Simulation summary

Q: What does r2SCAN+rVV10 give for polar Pca2₁ ZrO₂ containing B on 6.25% of cation sites together with compensating O-site vacancies on 1.56% of O sites (stress-free, Zr₃₀B₂O₆₃ SQS supercell, one configuration)?
A: The mean Born effective charge of B is 2.51 e, the mean Born effective charge of Zr is 5.32 e and the mean Born effective charge of O is -2.61 e.